Formula, Symmetry, System, Method, Remark, Result
P21/c monoclinic Hf0.5Zr0.5O2 with 12.5% Y and 6.25% Ti cation-site substitution and 3.12% compensating O-site vacancies, -, "unstressed, disorder represented by a single Hf13Zr13Y4Ti2O62 quasirandom cell", r2SCAN+rVV10, -, crystal density 7.341 g/cm³; effective frequency of the polar phonons 330 cm-1
solid Al(C10H18N3)H2 (C10H18N3 has SMILES CN(C)Cc1ccc(CN(C)C)[n-]1), -, "molecular crystal, space group P21/c, 4 formula units per primitive cell", rev-vdW-DF2, -, calculated density 1.140 g/cm³; unit-cell length along the unique axis 8.791 Å
"wurtzite GaN alloyed with Ca and Hf at 16.7% and 16.7% of the cation sites, respectively", -, "(0001) epitaxial film, +2% biaxial strain, alloy modeled by one Ga32Ca8Hf8N48 SQS", r2SCAN+rVV10, -, crystal density 6.158 g/cm³; effective polar phonon frequency for E ⊥ c 471 cm-1; effective IR-active phonon frequency for E ∥ c 407 cm-1
"monoclinic (P21/c) ZrO2 with La on 12.5% of the cation sites and compensating vacancies on 3.12% of the O sites, with the dopants clustered on neighbouring sites", -, "stress-free, Zr28La4O62 cell", r2SCAN+rVV10, a more distorted form of the stress-free monoclinic phase is lower, crystal density 5.840 g/cm³; effective frequency of the polar phonons 284 cm-1
TeO2 in the amorphous state, -, -, r2SCAN+rVV10, a learned potential made the glass, volumetric mass density 5.61 g/cm³
wurtzite ZnO alloyed with Mg at 50% of the cation sites, -, "unstressed, disorder represented by a single Zn24Mg24O48 quasirandom cell", r2SCAN+rVV10, -, crystal density 4.311 g/cm³; effective polar phonon frequency for E ⊥ c 463 cm-1; effective IR-active phonon frequency for E ∥ c 419 cm-1
"monoclinic Hf0.5Zr0.5O2, space group P21/c, doped with calcium (3.12% of cation sites) and containing 1.56% compensating oxygen vacancies", -, "film constrained in plane to the (111) net of the polar phase, biaxially strained by +3%, own lowest-energy orientation, alloy modeled by one Zr16Hf15CaO63 SQS", r2SCAN+rVV10, -, crystal density 7.873 g/cm³; effective frequency of the polar phonons 334 cm-1
amorphous Ta30Ti45N25, -, melt-quenched, DFT-PBEsol, one sample is partly crystalline; a learned potential made the glass, volumetric mass density 9.44 g/cm³
"solid Cu2(C6H10)2(C2O4) (C6H10 has SMILES CCC#CCC, C2O4 has SMILES O=C([O-])C(=O)[O-])", -, "crystal of discrete molecules packed in P21/c, 2 f.u. in the primitive cell", rev-vdW-DF2, -, calculated density 1.683 g/cm³; unit-cell length along the unique axis 5.539 Å; wavenumber of the softest optical mode at Γ 38 cm-1
amorphous-phase TiSi, -, from a melt-quench simulation, DFT-PBEsol, a learned potential made the glass, volumetric mass density 4.23 g/cm³; volume change from the Pnma crystal with as many atoms (uncertain by 0.5 points or more) 2.7 %
tetragonal (P42/nmc) Hf0.5Zr0.5O2 with Sm on 18.8% of the cation sites and compensating vacancies on 4.69% of the O sites, -, "stress-free, one quasi-random Hf13Zr13Sm6O61 cell", r2SCAN+rVV10, "the tetragonal cell is distorted, and is tetragonal only on average; nearer to cubic than to tetragonal", crystal density 8.139 g/cm³; effective frequency of the polar phonons 256 cm-1
orthorhombic nickel monosilicide, "Pnma, No. 62", "antisite disorder, LRO parameter 0.75, ordered = 1, random = 0", DFT-PBEsol, "the lattice partly rebuilt itself on relaxing; a cell changed shape, which a film might not allow; not fully relaxed", crystal density 6.06 g/cm³; volume change relative to the perfect crystal with the same number of lattice sites (uncertainty at least 0.5 percentage points) 0.6 %
"monoclinic HfO2, space group P21/c, doped with indium (6.25% of cation sites) and containing 1.56% compensating oxygen vacancies", -, "film constrained in plane to the (111) net of the polar phase, biaxially strained by 0%, own lowest-energy orientation, alloy modeled by one Hf30In2O63 SQS", r2SCAN+rVV10, the monoclinic phase is strongly distorted, crystal density 9.769 g/cm³; effective frequency of the polar phonons 269 cm-1
cubic trivanadium silicide, "Pm-3n, No. 223", "randomly placed Si vacancies, defect-to-lattice-site ratio 6.2:100, corresponding to 25% of the silicon positions", DFT-PBEsol, many defects may have changed form on relaxing, crystal density 5.93 g/cm³; volume change relative to the perfect crystal with the same number of lattice sites (uncertainty at least 0.5 percentage points) -3.1 %
solid Zr(C15H39N4Si3)(NHtBu) (C15H39N4Si3 has SMILES C[Si](C)(C)[N-]CCN(CC[N-][Si](C)(C)C)CC[N-][Si](C)(C)C), -, "molecular crystal, space group Cc, 2 formula units per primitive cell, an ordered model of a disordered crystal", rev-vdW-DF2, -, calculated density 1.242 g/cm³; unit-cell length along the unique axis 20.418 Å
"monoclinic ZrO2, space group P21/c, doped with scandium (6.25% of cation sites) and containing 1.56% compensating oxygen vacancies", -, "film constrained in plane to the (001) net of the polar phase, biaxially strained by -1%, own lowest-energy orientation, alloy modeled by one Zr30Sc2O63 SQS", r2SCAN+rVV10, -, crystal density 5.789 g/cm³; effective frequency of the polar phonons 361 cm-1